{"formula": "CrTi4N5", "sg": "I4/m", "xc": "r2SCAN", "modulus of rigidity [GPa]": 190, "Young's modulus of elasticity [GPa]": 465}
{"formula": "ordered GaSe0.75S0.25", "sg": "P63mc", "xc": "r²SCAN+D4", "modulus of rigidity [GPa]": 20, "Young's modulus of elasticity [GPa]": 49}
{"formula": "InSbSe3", "sg": "P21/m", "xc": "r²SCAN+rVV10", "modulus of rigidity [GPa]": 21, "Young's modulus of elasticity [GPa]": 53}
{"formula": "rubidium aluminate", "sg": "Fd-3m", "xc": "r2SCAN", "modulus of rigidity [GPa]": 47, "Young's modulus of elasticity [GPa]": 122}
{"formula": "Hf2CuGe4", "sg": "Cmcm", "xc": "r2SCAN", "modulus of rigidity [GPa]": 80, "Young's modulus of elasticity [GPa]": 199}
{"formula": "Ca3YZn4", "sg": "Amm2", "xc": "r2SCAN", "modulus of rigidity [GPa]": 14, "Young's modulus of elasticity [GPa]": 37}
{"formula": "CaRuGe", "sg": "P4/nmm", "xc": "r2SCAN", "modulus of rigidity [GPa]": 42, "Young's modulus of elasticity [GPa]": 106}
{"formula": "SmCuAl", "sg": "P-62m", "xc": "r2SCAN", "modulus of rigidity [GPa]": 38, "Young's modulus of elasticity [GPa]": 99}
{"formula": "Cu3PTe4", "sg": "Pmn21", "xc": "r²SCAN+rVV10", "modulus of rigidity [GPa]": 28, "Young's modulus of elasticity [GPa]": 72}
{"formula": "NiRu3Al4", "sg": "Pmmm", "xc": "r2SCAN", "modulus of rigidity [GPa]": 121, "Young's modulus of elasticity [GPa]": 303}
{"formula": "YTeSe", "sg": "C2/m", "xc": "r²SCAN+rVV10", "modulus of rigidity [GPa]": 17, "Young's modulus of elasticity [GPa]": 46}
{"formula": "ScPt7Ge2", "sg": "I4/mmm", "xc": "r2SCAN", "modulus of rigidity [GPa]": 69, "Young's modulus of elasticity [GPa]": 186}
{"formula": "Ru5CuAl6", "sg": "Immm", "xc": "r2SCAN", "modulus of rigidity [GPa]": 115, "Young's modulus of elasticity [GPa]": 290}
{"formula": "C49 hafnium disilicide", "xc": "r2SCAN", "modulus of rigidity [GPa]": 102, "Young's modulus of elasticity [GPa]": 245}
{"formula": "Ba3Y2Cu2PtO10", "sg": "C2/m", "xc": "r²SCAN+U", "modulus of rigidity [GPa]": 56, "Young's modulus of elasticity [GPa]": 144}
{"formula": "Lu5SbTe5", "sg": "C2/m", "xc": "r2SCAN", "modulus of rigidity [GPa]": 35, "Young's modulus of elasticity [GPa]": 87}
{"formula": "RuAsTe", "sg": "P21/c", "xc": "r2SCAN", "modulus of rigidity [GPa]": 93, "Young's modulus of elasticity [GPa]": 225}
{"formula": "NiVO4", "sg": "C2/c", "xc": "r²SCAN+U", "modulus of rigidity [GPa]": 54, "Young's modulus of elasticity [GPa]": 136}
{"formula": "Sr2GaGeN", "sg": "P21/m", "xc": "r2SCAN", "modulus of rigidity [GPa]": 37, "Young's modulus of elasticity [GPa]": 89}
{"formula": "Gd4O4Se3", "sg": "Amm2", "xc": "r²SCAN+rVV10", "modulus of rigidity [GPa]": 33, "Young's modulus of elasticity [GPa]": 89}
{"formula": "ordered CuIn0.5Al0.5SeS", "sg": "P1", "xc": "r²SCAN+rVV10", "modulus of rigidity [GPa]": 29, "Young's modulus of elasticity [GPa]": 76}
{"formula": "Hf2MnIr", "sg": "Fm-3m", "xc": "r2SCAN", "modulus of rigidity [GPa]": 104, "Young's modulus of elasticity [GPa]": 265}
{"formula": "CaCd2Se3", "sg": "Imm2", "xc": "r²SCAN+rVV10", "modulus of rigidity [GPa]": 8, "Young's modulus of elasticity [GPa]": 23}
{"formula": "Fe2Be3B", "sg": "R-3m", "xc": "r2SCAN", "modulus of rigidity [GPa]": 187, "Young's modulus of elasticity [GPa]": 420}
{"formula": "SrFeIrO6", "sg": "P312", "xc": "r2SCAN", "modulus of rigidity [GPa]": 45, "Young's modulus of elasticity [GPa]": 119}
{"formula": "La3BiO6", "sg": "C2/m", "xc": "r2SCAN", "modulus of rigidity [GPa]": 39, "Young's modulus of elasticity [GPa]": 104}
{"formula": "TaAu3", "sg": "P4/mmm", "xc": "r2SCAN", "modulus of rigidity [GPa]": 42, "Young's modulus of elasticity [GPa]": 116}
{"formula": "ordered ScMg0.75Zn0.25", "sg": "P4/mmm", "xc": "PBEsol", "modulus of rigidity [GPa]": 27, "Young's modulus of elasticity [GPa]": 71}
{"formula": "cubic aluminum nitride", "sg": "F-43m", "measured": "AlN (P63mc): shear modulus = 130.8 GPa, Young's modulus = 320 GPa (ceramic, 170 W/m/K grade substrate)", "xc": "r2SCAN", "modulus of rigidity [GPa]": 132, "Young's modulus of elasticity [GPa]": 328}
{"formula": "V6AlGe", "sg": "P4/mmm", "xc": "r2SCAN", "modulus of rigidity [GPa]": 74, "Young's modulus of elasticity [GPa]": 191}
{"formula": "Ta2Cr", "sg": "I4/mmm", "xc": "r²SCAN+rVV10", "modulus of rigidity [GPa]": 73, "Young's modulus of elasticity [GPa]": 197}
{"formula": "Ba5Bi2O2", "sg": "P4/mmm", "xc": "r²SCAN+rVV10", "modulus of rigidity [GPa]": 17, "Young's modulus of elasticity [GPa]": 46}